Computed values

DFT-HSE06 run on monoclinic NiAgF₄ [C2/m, No. 12], on the lattice of PdAgF4 finished: net magnetization = 0.17 μ_B/atom
PET-OMat-S (machine-learned potential) run on rhombohedral RuCo₂Ni₂Al₅ [R3m, No. 160] finished: polycrystalline shear modulus in the Voigt-Reuss-Hill approximation = 69.25 GPa, Young's modulus (Voigt–Reuss–Hill average) = 183.0 GPa, C11 = 303.0 GPa, C12 = 117.4 GPa, C13 = 89.39 GPa, C33 = 335.9 GPa
DFT-r2SCAN run on tetragonal AuSn₂Bi [P4/mmm, No. 123] (remark: without LO-TO splitting) finished: ω_max(Γ) = 105 cm^-1
DFT (LDA) run on Ag3HgSe2 [R32] finished: volume = 20.9 Å^3/atom
rev-vdW-DF2 run on In3Ga5Se5S3 [P3m1], -1.5% biaxial strain in the (0001) plane finished: hole effective mass (harmonic mean over directions) = 0.272 m₀, ΔE vs. the undeformed cell = 3.868 meV/atom, avg. in-plane stress (+ = tension) = -1.568 GPa
SevenNet-0 (machine-learned potential) run on rhombohedral Ac₂SH₄ [R3̄m, No. 166] finished: bulk modulus = 73 GPa
DFT (LDA) run on rhombohedral Sn₃Te₄ [R3̄m, No. 166] finished: density of electronic states g(E) within roughly 0.2 eV on either side of the Fermi level = 0.239 states/eV per atom
DFT-PBEsol run on SrPdBi2O6 [R3] (remark: doubtful: the cell is unstable against strain in DFT) finished: C44 = 39.29 GPa, Voigt-Reuss-Hill Poisson ratio ν_VRH = 0.438, v_L (polycrystal) = 3.932 km/s, transverse acoustic velocity v_T in polycrystalline form = 1.306 km/s, Debye temperature derived from elastic moduli = 180.2 K
DFT-r2SCAN run on monoclinic As₃Te₂S₂ [C2/m, No. 12] finished: density of electronic states g(E) within roughly 0.2 eV on either side of the Fermi level = 0.382 states/eV per atom
DSH run on tetragonal GaAl₄Sb₂As₃ [I4̄m2, No. 119] finished: theoretical smallest valence-to-conduction band gap at the same k-point = 1.475 eV
HSE06+D3 run on rhombohedral Ti₃PtS₈ [R3̄m, No. 166], +3% biaxial strain in the (0001) plane finished: out-of-plane strain normal to (0001) = -1.620 %
DFT-HSE06 run on PbHg3SSe3 [P3m1] finished: volume = 30.9 Å^3/atom
DFT-r2SCAN run on orthorhombic Cd₂HgZnSe₄ [Imm2, No. 44] finished: formation enthalpy = -0.63 eV per atom
DFT-PBEsol run on tetragonal Ti₂RuNi₂Si₅ [P4/mmm, No. 123] finished: formation enthalpy = -0.52 eV per atom
DFT-PBEsol run on tetragonal Sc₆AlN₇ [I4/mmm, No. 139], at 1.5 GPa finished: volume = 10.8 Å^3/atom
DFT-PBEsol run on orthorhombic Ru₄Co [Immm, No. 71] finished: volume = 12.7 Å^3/atom